First-principles data

monoclinic Hf3ZrGaSi in C2 / PET-MAD-S 1.6 (machine-learned potential) / E_form -0.64 eV per atom
cubic AgSnSb in F-43m, (1 1 0)-oriented surface, t_film = 4.8 Å / SevenNet-0 (machine-learned potential) / surface energy per unit area 0.27 J m⁻²
tetragonal Fe4Pt in I4/m, (1 1 0)-oriented surface, t_film = 4.6 Å / HISS / magnetic moment per atom 2.75 μB per atom
K2NaCuF6 in Fm-3m / SevenNet-l3i5 (machine-learned potential) (remark: not the ground state) / E_form -2.36 eV per atom
Hf2SSe3 in P21/m, sheet, 2 layers / DFT-LDA / hole eff. mass (directional harmonic avg.) 0.180 mₑ
tetragonal Sc4SiTe3 in I4/mmm, phosphorus-on-tellurium substitution (site 1 of 2), 1 of 15 replaced / HSE06 hybrid DFT / electronic density of states near the Fermi level (within about 0.4 eV) 0.343 states/eV per atom
cubic TiAl12 in Im-3, (0 0 1)-oriented surface, t_film = 11.4 Å / r2SCAN meta-GGA / surface energy per unit area 1.05 J m⁻²
SrTeF6 in C2/m, (100) surface, 8.9 Å film / DFT (PBEsol) / average nearest-neighbor distance 2.074 angstrom / film thickness (nucleus to nucleus) 8.283 angstrom / shortest interatomic contact 1.890 angstrom